Simulation summary

## Ba2TlNbO6 (R-3, #148), -0.8% strain applied along the [0001] axis
TASK results
remark: doubtful
directionally averaged hole effective mass (harmonic mean): 0.703 m_0

## TaNi (Pnma)
DFT (r2SCAN) results
atomic volume: 14 Å³/atom

## CsCl-type AgMg
MACE-MPA-0 (machine-learned potential) results
remark: without LO-TO splitting
ω_max(Γ): 186 cm^-1

## As2O3 (arsenious oxide) (R3m, #160), -1% strain applied along the [1-100] axis
SCAN+rVV10 results
conduction-band effective mass: 0.42 m_0

## AlBNP (P3m1, #156)
revTPSS results
remark: doubtful: it includes the strain energy of another functional's geometry
formation enthalpy: -0.5 eV/atom

## MgNi2Ga (Fm-3m, #225), in the unit cell of MgPd2Ga
hybrid DFT (HSE06) results
compression modulus: 84 GPa

## TiIn7 (Fm-3m, #225)
optB88-vdW results
atomic volume: 24 Å³/atom

## Hf3SSe5 (P31m, #157)
vdW-DF2 results
remark: without LO-TO splitting
ω_max(Γ): 266 cm^-1

## CaLi4P2 (R-3m)
DFT-PBEsol results
conduction-band effective mass: 0.42 m_0

## Ge2Si9C5 (R3m, #160)
DFT (r2SCAN) results
atomic volume: 15 Å³/atom

## ZnP2 (Pna21)
DFT-PBEsol results
formation enthalpy: -0.2 eV/atom
lab value: ZnP2 (tetragonal, P41212): formation enthalpy -101.7 kJ/mol (298 K)

## Fe4AlSi3 (P4/mmm, #123), -2.4% biaxial strain parallel to (100)
LAK results
reflectance (589 nm): 39.62 %
index of refraction at 589 nm: 3.881
extinction coefficient at 589 nm: 1.373
index of refraction at 193 nm: 3.368
extinction coefficient at 193 nm: 1.675

## MgMnSe2 (P-4m2, #115), at 1.5 GPa
DFT-PBEsol results
unit cell dimension a: 4.132 Å
length of lattice vector c: 5.763 Å
density: 4.002 g cm⁻³
mean NN distance: 2.506 Å
minimum first-shell coordination distance d_min of Mg: 2.546 Å
longest Mg–X distance (X = first-shell neighbor): 2.546 Å

## SrTaBr7 (P21/m, #11)
hybrid DFT (HSE06) results
atomic volume: 42 Å³/atom

## ZrWGe (I4/mmm)
MACE-MPA-0 (machine-learned potential) results
Hill-averaged shear modulus G_H: 61.53 GPa
modulus of elasticity (Hill average): 165.5 GPa
C11: 234.4 GPa
C12: 217.4 GPa
C13: 96.37 GPa
C33: 312.0 GPa

## MgNi5Sn (P4/mmm, #123), in the unit cell of MgPd5Sn
hybrid DFT (HSE06) results
density of states within about 0.2 eV of the Fermi energy: 0.361 states/eV per atom
spin polarization P close to the Fermi level: -12.78 %
highest spin moment of any atom: 0.946 Bohr magnetons

## MoAl2SbO8 (Cmmm, #65)
DFT-PBEsol results
remark: not the ground state
atomic volume: 10 Å³/atom

## MgAu5P (P4/mmm, #123)
SevenNet-l3i5 (machine-learned potential) results
compression modulus: 105 GPa

## Sr3RuSe6 (R-3c, #167)
MS-PBEl results
remark: doubtful: the average over energy may be far from the value at the Fermi level itself, and can even change the other way
density of states within about 0.4 eV of the Fermi energy: 0.593 states/eV per atom

## MgGa2SnN4 (Pmm2)
DFT-PBEsol results
Hill-averaged shear modulus G_H: 75.34 GPa
modulus of elasticity (Hill average): 193.7 GPa
ν_H: 0.285
polycrystalline longitudinal sound velocity: 6.722 km s⁻¹
polycrystalline shear wave velocity: 3.683 km s⁻¹

## SnGe3Si6 (I-4m2, #119)
TPSS results
conduction-band effective mass: 0.27 m_0

## Co2P2O7 (C2/m), spins 120° spiral
DFT (LDA) results
magnetic moment: 0.0 μB/atom

## NbMoTe4 (Amm2, #38), -1.6% strain applied along the [100] axis
hybrid DFT (HSE06) results
computed band gap: 0.0 eV

## CuRh5Al9 (R3, #146), at 9 GPa
mTASK results
computed band gap: 0.0 eV

## R-phase bismuth iron oxide, sheared by +3.6% between the [0001] and [11-20] axes
DFT (r2SCAN) results
magnetic moment: 0.0 μB/atom
lab value: BiFeO3 (perovskite): saturation moment per atom 0.01 μB (in a saturating field, 5 K, weak ferromagnetism of canted antiferromagnet, epitaxial film, SQUID magnetometry)

## Al2ZrO5 (Cmcm)
HISS results
compression modulus: 179 GPa

## TiNbCo6 (Fm-3m, #225)
PET-OMat-S (machine-learned potential) results
remark: without LO-TO splitting
ω_max(Γ): 269 cm^-1

## Nb2VCr (P4/mmm, #123)
DFT-PBEsol results
remark: without LO-TO splitting
ω_max(Γ): 270 cm^-1

## Cd2TeCl2 (P-3m1)
DFT (LDA) results
C33: 44.44 GPa
C44: 19.23 GPa
ν_H: 0.310
polycrystalline longitudinal sound velocity: 3.376 km s⁻¹
polycrystalline shear wave velocity: 1.772 km s⁻¹
Debye characteristic temperature from elastic data: 203.3 K

## CdZn5S4Te2 (R3, #146)
DFT (r2SCAN) results
directionally averaged hole effective mass (harmonic mean): 0.366 m_0
Hill-averaged shear modulus G_H: 28.29 GPa
modulus of elasticity (Hill average): 74.00 GPa
C11: 104.8 GPa
C12: 47.89 GPa

## Mn3Sb (Cmcm, #63)
DFT-PBEsol results
remark: doubtful: it relaxed to a cell whose proportions differ from the given one's by over 8%
magnetic moment: 0.9 μB/atom

## Y3Pt2Ni3 (P-62m)
hybrid DFT (HSE06) results
density of states within about 0.2 eV of the Fermi energy: 0.257 states/eV per atom